Calculated properties

Q: What does HSE12s give for AlGaSe5 in I-4 (at 0.5 GPa)?
A: The calculated band gap is 2.40 eV.